{"compound": "Ti3C2O", "space_group": "C2/m", "method": "r2SCAN meta-GGA", "formation energy [eV atom⁻¹]": -1.71}
{"compound": "C7H5I2NO2", "space_group": "P-1, No. 2", "method": "rVV10", "formation energy [eV atom⁻¹]": -0.20}
{"compound": "In5PSb4", "space_group": "Cmmm, No. 65", "method": "GGA-PBEsol", "formation energy [eV atom⁻¹]": 0.11}
{"compound": "Co3Pd", "space_group": "P-6m2, No. 187", "method": "RPA@PBEsol", "remark": "doubtful: it includes the strain energy of another functional's geometry", "formation energy [eV atom⁻¹]": 0.03}